Calculated properties

r²SCAN + Boltzmann transport with a constant mean free path run on SrNi12B6 (space group R-3m), at the r2SCAN equilibrium geometry (remark: this method missed its lab check; the bands' parts of the mean Hall coefficient nearly cancel, so unequal scattering could change even its sign) finished: ordinary weak-field Hall coefficient at 295 K (negative if electron-like) (field along a) = -1.30 ×10⁻¹⁰ m³/C, ordinary weak-field Hall coefficient at 295 K (negative if electron-like) (field along c) = -0.489 ×10⁻¹⁰ m³/C, ordinary weak-field Hall coefficient at 295 K (negative if electron-like) (averaged over directions) = -1.03 ×10⁻¹⁰ m³/C